Calculated properties

At the r2SCAN+rVV10 level, a single Si adatom on bare InP(110) (remark: the adatom is metastable, as it's lower once it enters or rearranges the surface) shows a d_min(adatom–P) at the lowest-energy adsorption site of 2.24 angstrom, a h_ad at the global-minimum site (zero at the clean surface's outermost atom) of 1.00 angstrom, a net Bader charge at the lowest-energy adsorption site of 0.37 e and a size of the adatom's Hirshfeld spin moment at its lowest-energy binding site of 0.00 μ_B.